With r²SCAN, we obtain for a Ga atom (bonded to 5 O; 3.43 Å from the defect) at an O vacancy holding one H (charge +1; as H on metal; the missing O was bonded to 3 Ga; nearest metals Ga at 1.7 Å, Ga at 2.1 Å, Ga at 2.2 Å, Ga at 3.4 Å and Ga at 3.6 Å) in amorphous InGaO_x (In/Ga = 1/5) (remark: not checked against measurements; a learned potential made the glass; the structure isn't a minimum in HSE06; without the cell's charged background, about 0.2 eV higher per unit of positive charge; with the core hole its sign may differ) an initial-state Ga 1s binding-energy shift (relative to its element's mean in the defect-free film) of 0.18 eV and an initial-state Ga 1s binding-energy shift (relative to the same atom without the defect) of 0.06 eV.
With r²SCAN, we obtain for a Ga atom (bonded to 4 O; 2.93 Å from the defect) at interstitial H (charge -1; as a hydroxyl; nearest metals Ga at 2.5 Å, In at 2.6 Å, Ga at 2.8 Å, In at 2.9 Å and Ga at 2.9 Å) in amorphous InGaO_x (In/Ga = 1/2) (remark: not checked against measurements; a learned potential made the glass; metals trap two of the electrons, and in HSE06 such forms are almost never as stable as charge +1; includes a lasting rearrangement of the glass; without the cell's charged background, about 0.2 eV higher per unit of positive charge; with the core hole its sign may differ) an initial-state Ga 1s binding-energy shift (relative to its element's mean in the defect-free film) of 0.31 eV and an initial-state Ga 1s binding-energy shift (relative to the same atom without the defect) of 0.43 eV.
Calculations on a Ga atom (bonded to 4 O; 3.23 Å from the defect) at interstitial H (charge -1; as a hydroxyl; nearest metals Ga at 2.4 Å, Ga at 2.5 Å, Ga at 2.8 Å, Ga at 3.0 Å and Ga at 3.2 Å) in amorphous GaZnO_x (Ga/Zn = 5/1) with r²SCAN (remark: not checked against measurements; a learned potential made the glass; metals trap two of the electrons; includes a lasting rearrangement of the glass; without the cell's charged background, about 0.2 eV higher per unit of positive charge; with the core hole its sign may differ) yield an initial-state Ga 1s binding-energy shift (relative to its element's mean in the defect-free film) of -0.15 eV and an initial-state Ga 1s binding-energy shift (relative to the same atom without the defect) of 0.03 eV.
Calculations on a Ga atom (bonded to 4 O; 3.49 Å from the defect) at interstitial H (charge -1; as a hydroxyl; nearest metals Ga at 2.3 Å, Zn at 2.5 Å, Ga at 2.7 Å, Zn at 2.8 Å and Ga at 2.9 Å) in amorphous Ga-Zn oxide (Ga:Zn = 2:1) with r²SCAN (remark: not checked against measurements; a learned potential made the glass; metals trap two of the electrons; without the cell's charged background, about 0.2 eV higher per unit of positive charge; with the core hole its sign may differ) yield an initial-state Ga 1s binding-energy shift (relative to its element's mean in the defect-free film) of -0.30 eV and an initial-state Ga 1s binding-energy shift (relative to the same atom without the defect) of -0.19 eV.